Calculations on CsPd5SnTe2 (P4/mmm) with r2SCAN+rVV10 yield a mean atomic volume of 22.9 Å^3/atom. Calculations on a (010)-oriented surface of orthorhombic NiGe (nickel germanide) (Cmcm, #63) with the study of adsorption in HSE06 (starting from r2SCAN's structures) yield a HSE06 ΔE_ads(H) of 0.36 eV, a HSE06 ΔE_ads(S) of -0.49 eV and a HSE06 adsorption energy of H relative to that of S of 0.85 eV. With HSE06, we obtain for rhombohedral RbCu3Al4O8 (R-3m, #166) a calculated direct band gap of 2.88 eV. Calculations on hexagonal InNbTe2 (P-6m2, #187) with r2SCAN+rVV10 yield a ΔHf of -0.39 eV per atom. With r2SCAN, we obtain for monoclinic CuAlF4 (P21/c, #14) a shear modulus of 23 GPa and a Young's modulus (Y) of 55 GPa. With G0W0 with spin-orbit coupling, we obtain for orthorhombic Li6InN3 (Pnma, #62) a calculated bandgap energy of 2.97 eV. With r2SCAN, we obtain for ZrTiNbO6 (P21/c) a calculated density of 5.54 g cm⁻³, a signed distance to the hull of all other phases (positive above) of 43 meV per atom, a cohesive energy of 7.01 eV per atom and a DOS at the Fermi level of 0.25 per eV per atom. With r2SCAN, we obtain for a (001)-oriented surface of tetragonal Ru8Al3Ge4Si3 (P4/nmm, #129) a surface energy γ of 1.39 J/m². With r2SCAN+rVV10, with faces that a learned potential relaxed and DFT didn't, we obtain for hexagonal Mg (magnesium) (P-6m2, #187) an E_form of a 5 nm particle from MLFF-relaxed slabs not re-relaxed in DFT of 0.188 eV per atom. With r2SCAN, we obtain for orthorhombic ReRu2Ir (Cmcm, #63) a signed spin polarisation of the current (majority +, minority −) of 0.00 %, a lowest Drude plasma frequency in any crystal direction of 4.80 eV, a free-carrier plasma frequency along the direction where it is highest of 5.91 eV, a ρ0λ of 9.7 10⁻¹⁶ Ω m², a ρλ along the best axis of 8.7 10⁻¹⁶ Ω m² and a ρλ along the worst axis of 13.0 10⁻¹⁶ Ω m². With r2SCAN, we obtain for orthorhombic ZrTi2Ru3 (Cmmm, #65) a mean atomic volume of 15.4 Å^3/atom. With r2SCAN, we obtain for cubic K3La2V3O12 (Ia-3d, #230) a ΔHf of -2.90 eV per atom.